half-Heusler BiMgCu, at a pressure of 3 GPa by SG4 => cell volume per atom 20.3 Å^3/atom